Calculated properties

Crystal, Space group, System, Method, Remark, Result
diamond cubic silicon, -, "Ge_Si-H_i complex, charge 0, spin 1/2, about C3v symmetry, nucleus: Si with 4 Si at 2.36 Å, 4.46 Å from the atom with the most spin, mean of 3 alike", PBEsol on HSE06 geometries, this charge is never the stable one; probably depends on the cell's size, net spin on the atom (in its Voronoi cell) 0.005 electrons
GaAs (F-43m) with Si on 6.25% of the As sites (1.4×10²¹ cm⁻³), -, "periodic array of neutral dopants, at the undoped r2SCAN lattice, no spin-orbit coupling", HSE06 on r²SCAN geometries, this method missed its lab check, rise of the absorption edge (undoped host with as many holes in rigid bands) 0.652 eV; optical effective mass (undoped host with as many holes in rigid bands) 0.428 m_e; unscreened plasma energy (undoped host with as many holes in rigid bands) 2.10 eV
gas-phase reaction SnCl3(NEtMe) → SnHCl3 + MeN=CHMe, -, -, r²SCAN-D4//PBE0-D3(BJ), not checked against measurements, activation enthalpy at 298 K (one step) 198.6 kJ/mol
IGZO, P2/m, "F_i-F_i complex, Ga and Zn ordered in rows, charge -1, spin 1/2, about Cs symmetry, nucleus: O with 2 Zn at 1.91 to 2.04 Å and 2 Ga at 1.93 to 2.05 Å, 2.44 Å from the atom with the most spin, mean of 2 alike", DFT-HSE06, this charge is never the stable one, principal ¹⁷O hyperfine value (smallest in size) -1.29 MHz; principal ¹⁷O hyperfine value (middle in size) -1.47 MHz; principal ¹⁷O hyperfine value (largest in size) -28.6 MHz; core-polarization part of the isotropic ¹⁷O hyperfine coupling 7.26 MHz
clean W(110) surface, -, "C atom (in C5MoO5; bonded to O and Mo; one of 3 alike) of the adsorbed product of the step Mo(CO)6 → Mo(CO)5* + CO*, coverage 0.88 per nm²", PBEsol ΔSCF on r²SCAN+rVV10 geometries, not checked against measurements; the product may have lower forms, "core-level C 1s binding-energy shift (relative to C bonded to O and Mo in gaseous hexacarbonylmolybdenum, after adding the adsorbate-free surface's work function) -2.57 eV"
amorphous In-Ga oxide (In:Ga = 1:1), -, "O atom (bonded to 2 In and 1 Ga; 3.64 Å from the defect) at an O vacancy holding one H (charge -1; as H on metal; the missing O was bonded to 3 In and 1 Ga; nearest metals Ga at 1.7 Å, In at 1.8 Å, In at 2.5 Å, Ga at 3.6 Å and Ga at 3.7 Å)", LAK on r²SCAN geometries, "such values missed their lab check; a learned potential made the glass; metals trap two of the electrons, and in HSE06 such forms are almost never as stable as charge +1", quadrupole coupling C_Q of ¹⁷O 4.68 MHz
(111) surface of iridium with one adatom, -, "reaction IrCl2* + PMe3(g) → IrCl2(PMe3)* at the added Ir atom (originally bonded to 3 Ir), 1.59 nm² cell", r²SCAN+rVV10, not checked against measurements; a state may be metastable, reaction energy of the ligand's uptake -2.73 eV
the reaction CH3N(C)CH2* → CH3NC* + CH2* on Cu(111), -, -, harmonic transition-state theory on optB88-vdW//rev-vdW-DF2, "the same calculation in rev-vdW-DF2 missed its lab check on barriers; a stray imaginary mode, so a lower structure may lie near", "log10 of the forward rate constant in s⁻¹ (200 °C) 2.5; log10 of the forward rate constant in s⁻¹ (300 °C) 4.4; log10 of the forward rate constant in s⁻¹ (400 °C) 5.7; log10 of the backward rate constant in s⁻¹ (300 °C, per site at unit coverages) 1.8"
H interstitial in 1:1:4 (In:Ga:Zn) amorphous In-Ga-Zn oxide, -, 156-atom sample no. 4, HSE06 + transition-state theory with r²SCAN prefactors, "a learned potential made the glass; the activation energy is too high, to judge by measurements", "log10 of the defect's diffusivity in cm²/s (at 100 °C, Fermi level at the conduction band minimum, with trapping at charge -1) -15.5; log10 of the defect's diffusivity in cm²/s (at 200 °C, Fermi level at the conduction band minimum, with trapping at charge -1) -12.5; log10 of the defect's diffusivity in cm²/s (at 300 °C, Fermi level at the conduction band minimum, with trapping at charge -1) -10.6; log10 of the defect's diffusivity in cm²/s (at 400 °C, Fermi level at the conduction band minimum, with trapping at charge -1) -9.3"
HfZrO4, Pc, "N on O's site, polar orthorhombic phase, Hf and Zr in alternate (001) planes, charge 0, spin 1/2, on the O site with 2 Hf and 1 Zr at a mean 2.11 Å, about C1 symmetry", DD-PBE0 on HSE06 geometries, this charge is never the stable one, net spin on all the Hf atoms -0.01 electrons; net spin on all the N atoms 0.83 electrons; net spin on all the O atoms 0.18 electrons; net spin on all the Zr atoms -0.01 electrons
ZrNiGa, P-62m, -, DFT-r2SCAN, -, lattice constant a 6.846 Å; lattice constant c 3.447 Å
HMe-amd adsorbed on Al/Sc-terminated Al3Sc(111), -, "HMe-amd: N,N'-dimethylacetamidine", optB88-vdW//rev-vdW-DF2, the same calculation in rev-vdW-DF2 missed its lab check, "adsorption energy (negative if bound) -1.80 eV; formation energy (against CH4(g), NH3(g) and H2(g)) 2.69 eV"